First-principles data

formula & space group & theory & remark & spin polarization ratio near the Fermi energy [%] \\
\hline
rhombohedral La$_2$CoNiO$_6$ & R-3 & DFT-r2SCAN & doubtful & -75.69 \\